Si, Zn-Co pair (Zn$_{\mathrm{Si}}$–Co$_{\mathrm{i}}$), charge -1, spin 1, about C3v symmetry, nucleus: Si with 3 Si at 2.34 Å, 1 Zn at 2.43 Å and 1 Co at 2.65 Å, 2.65 Å from the atom with the most spin, mean of 3 alike by r2SCAN on HSE06 geometries (remark: the isotropic part lacks core polarization) → isotropic ²⁹Si hyperfine parameter A$_{iso}$ -28.2 MHz, ²⁹Si anisotropic HFCC A$_{aniso}$ (A∥ = A$_{iso}$ + 2A_aniso) -2.37 MHz
transition state for gas-phase ligand exchange between VCl$_4$ and SiH$_2$I$_2$ to give VCl$_3$I and SiH$_2$ClI, reaction path with spin multiplicity 2 by ωB97X-D3(BJ) → length of the developing silicon–chlorine bond 2.28 angstrom, Mayer bond order of the developing silicon–chlorine bond 0.72
GaN, In-Mg pair (In$_{\mathrm{Ga}}$–Mg$_{\mathrm{Ga}}$), q = -1, point group Cs by RPBE at r2SCAN's lattice → average distance between the defect Mg atom and 4 neighboring N atoms 2.019 angstrom
low-density a-InGaZnO$_4$ (ρ = 5.53 g/cm³), O atom (of a hydroxyl; neighbours Zn at 1.96 Å (which has 5 O), Ga at 2.10 Å (5 O), Zn at 2.40 Å (5 O); H at 0.973 Å; 0.97 Å from the defect) at interstitial H (charge +1; as a hydroxyl; nearest metals Zn at 2.4 Å, Ga at 2.7 Å, Zn at 2.8 Å, Ga at 2.8 Å and Zn at 2.9 Å) by LAK ΔSCF on r2SCAN geometries (remark: a learned potential made the glass; without the cell's charged background, about 0.2 eV higher per unit of positive charge) → XPS chemical shift ΔE$_b$ of the O 1s level relative to its mean in the defect-free film 1.01 eV
AlGa$_3$P$_4$ [P-43m], substitutional Pt on the Al site (Pt$_{\mathrm{Al}}$), ordered phase of the alloy, optimal growth conditions for incorporation, chemical potentials of -1.29 eV (Pt) and -0.95 eV (Al) relative to their elemental references by r2SCAN with HSE06 band edges (remark: not checked against measurements) → formation energy E$_f$ of the defect with charge +2 for a Fermi level at the top of the valence band 1.87 eV, formation energy E$_f$ of the defect with charge +1 for a Fermi level at the top of the valence band 1.95 eV, formation energy E$_f$ of the defect with charge -2 for a Fermi level at the top of the valence band 5.41 eV, formation energy E$_f$ of the defect with charge -3 for a Fermi level at the top of the valence band 7.59 eV
CpRu(CO)2(C2H5)(ads) → CpRu(CO)2(CHCH3)(ads) + H(ads) on Ru(0001) at a C$_2$H$_5$ precoverage of 5.0 nm⁻², slab area 1.59 × 10⁻¹⁴ cm² per cell by harmonic transition-state theory on RPBE//rev-vdW-DF2 (remark: the layer rearranges into a higher form than its reference, and a lower one may exist; the search may have missed a lower arrangement of the layer; any barrier to entering the layer is left out; may be too fast, as any rise to the separated fragments isn't counted) → log10 of the reactive sticking coefficient at 300 °C, neglecting site blocking by the layer -36.8
amorphous form of Ga$_2$O$_3$, H atom (neighbours Ga at 1.62 Å (which has 4 O), Ga at 1.90 Å (5 O); nearest O at 2.44 and 2.44 Å) at interstitial H (charge -1; as H on metal; nearest metals Ga at 1.6 Å, Ga at 1.9 Å, Ga at 2.9 Å, Ga at 3.0 Å and Ga at 3.4 Å) by LAK on r2SCAN geometries (remark: such values missed their lab check, which had only other elements; a learned potential made the glass; usually not the lowest form at this charge; includes a lasting rearrangement of the glass) → nuclear quadrupole coupling constant C_Q of ²H 0.086 MHz, η$_Q$ 0.10
MgO, substitutional Hf on the Mg site (Hf$_{\mathrm{Mg}}$), charge +1, spin 1/2, about D4h symmetry, nucleus: Mg with 6 O at 2.08 to 2.14 Å, 3.02 Å from the atom with the most spin, mean of 4 alike by DFT-HSE06 (remark: the isotropic part lacks core polarization) → ²⁵Mg isotropic hyperfine coupling constant 0.71 MHz, ²⁵Mg axial hyperfine parameter b (A∥ = a + 2b) -0.19 MHz
splitting of surface-bound SiH$_4$ into adsorbed SiH$_3$ and one hydrogen adatom on the silicon-terminated (112) face of tetragonal WSi$_2$ precovered with 14.5 oxygen atoms per square nanometer, slab area 1.24 × 10⁻¹⁴ cm² per cell by harmonic transition-state theory on r2SCAN+rVV10//rev-vdW-DF2 (remark: the same calculation in rev-vdW-DF2 missed its lab check on clean surfaces' barriers; the surface itself rearranges; the layer has a lower arrangement that the search missed; the barrier may be too high, as the path starts above the reactants' lowest state; the layer rearranges into a higher form than its reference, and a lower one may exist; may include a further rebuilding of the surface) → log10(k$_f$/s⁻¹) at 200 °C -11.8, log10(k$_f$/s⁻¹) at 300 °C -7.6, log10(k$_f$/s⁻¹) at 400 °C -4.7
TiZrPb$_2$O$_6$ [R3m], substitutional vanadium on the Ti site by r2SCAN with HSE06 band edges (remark: less sure for a partly filled d or f shell; the host's gap is unsure; this method missed its lab check) → (+/0) charge transition level above the VBM 1.99 eV, (+/0) charge transition level below the CBM 1.89 eV, (0/−) charge transition level above the VBM 2.51 eV, (0/−) charge transition level below the CBM 1.37 eV, (−/2−) charge transition level above the VBM 3.26 eV, (−/2−) charge transition level below the CBM 0.62 eV
slab model of the monoclinic Hf$_{0.5}$Zr$_{0.5}$O$_2$ (001) surface (P21/c, free-standing, 6 cation layers), interleaved Hf and Zr planes, top and bottom surfaces each with 2 HF adsorbed per 27 Å² cell by r2SCAN+rVV10 (remark: not checked against measurements; sensitive to the arrangement of H) → mean bond length of F bound to 1 cation (at the face with the lower vacuum level) 1.98 Å, mean Bader charge of F bound to 1 cation (at the face with the lower vacuum level) -0.74 e
bare Cu(111), surface Cu atom (bonded to 9 Cu, and to C of the adsorbate; 0.1 Å above the adsorbate-free surface's top heavy atom; one of 6 alike) beside the adsorbed product of the step Co(C5H5)(CO)* → Co(C5H5)* + CO* (earlier: CoCp(CO)2 dissociates at its bond to CO), coverage 1.14 per nm² by r2SCAN+rVV10 (remark: may be in another magnetic state; the product may have lower forms) → shortest Cu-Cu bond distance 2.48 angstrom, longest Cu–Cu bond length 2.56 angstrom, d(Cu–C_ads) 2.01 angstrom